When pyrite-type tin(IV) oxide ([110]–[001] shear strain: +1.5%) is calculated with HISS, the lowest optical phonon at the zone centre (negative if imaginary) is 123.7 cm⁻¹. When Cs2TeO4 (I4/mmm) is calculated with GGA-PBEsol, the lowest optical phonon at the zone centre (negative if imaginary) is 76.05 cm⁻¹, the mean electronic relative permittivity is 4.211 and the long-wavelength refractive index (mean over directions) is 2.052. When B2PSb (R3m) (at 4 GPa) is calculated with r2SCAN meta-GGA, the lowest optical phonon at the zone centre (negative if imaginary) is 154.8 cm⁻¹, the mean lattice thermal conductivity at 300 K is 179.9 W/(m K), the lattice thermal conductivity across the c axis at 300 K is 197.2 W/(m K), the lattice thermal conductivity along the c axis at 300 K is 145.4 W/(m K) and the mean lattice thermal conductivity at 300 K with a single isotope of each element is 226.4 W/(m K). We ran r2SCAN meta-GGA on MgBiO3 (R-3) (+1% biaxial strain in the (10-10) plane) and found that its lowest optical phonon at the zone centre (negative if imaginary) is 95.50 cm⁻¹. When Sn3Pb5Se8 (R-3m, no. 166) is calculated with GGA-PBEsol, the lowest optical phonon at the zone centre (negative if imaginary) is 35.31 cm⁻¹. We ran r2SCAN meta-GGA on PtCoCa2N (P4/mmm, no. 123) and found that its lowest optical phonon at the zone centre (negative if imaginary) is 44.69 cm⁻¹. We ran r2SCAN+D3(BJ) on CClF3 (Cmc21) (at 2 GPa) and found that its lowest optical phonon at the zone centre (negative if imaginary) is 46.28 cm⁻¹. We ran HSE06 hybrid DFT on In2Ni (Fm-3m, no. 225) ((001) biaxial strain, ε_∥ = +2%, ε_⊥ = 0) and found that its lowest optical phonon at the zone centre (negative if imaginary) is 123.4 cm⁻¹. When CoAsS (cobalt arsenide sulfide) (Pmn2_1, no. 31) is calculated with CHGNet 0.3.0 (machine-learned potential), the lowest optical phonon at the zone centre (negative if imaginary) is 103.8 cm⁻¹. We ran r2SCAN meta-GGA on ordered Ba0.25Ca0.75O (P4/mmm, no. 123) and found that its lowest optical phonon at the zone centre (negative if imaginary) is -203.6 cm⁻¹. We ran GGA-PBEsol on AlSb (aluminium antimonide) (+2% axial strain in the [110] direction) and found that its lowest optical phonon at the zone centre (negative if imaginary) is 305.9 cm⁻¹, its mean lattice thermal conductivity at 300 K is 42.10 W/(m K) and its mean lattice thermal conductivity at 300 K with a single isotope of each element is 43.24 W/(m K). Experiment gives unstrained AlSb (sphalerite, F-43m) a thermal conductivity of 60 W/(m K) (300 K). We ran GAM on In4As3Bi (P-43m, no. 215) and found that its lowest optical phonon at the zone centre (negative if imaginary) is 42.67 cm⁻¹. When Ca3Na3P2Sb (P-62m, no. 189) is calculated with GGA-PBEsol, the lowest optical phonon at the zone centre (negative if imaginary) is 99.49 cm⁻¹. When TaCaGe (P4/nmm, no. 129) is calculated with GGA-PBEsol, the lowest optical phonon at the zone centre (negative if imaginary) is 122.6 cm⁻¹, the resistivity from phonons at 300 K (in the basal plane) is 24.30 μΩ cm, the resistivity from phonons at 300 K (along c) is 355.8 μΩ cm, the electron-phonon coupling constant λ is 0.357 and the electrons' mean free path at 300 K is 6.256 nm. We ran r2SCAN meta-GGA on Sn2MnTiO8 (Immm, no. 71) and found that its lowest optical phonon at the zone centre (negative if imaginary) is 100.5 cm⁻¹. We ran HSE06 hybrid DFT on Ga4NAs2Sb (I-42m, no. 121) (external pressure of 1.5 GPa) and found that its lowest optical phonon at the zone centre (negative if imaginary) is 83.08 cm⁻¹.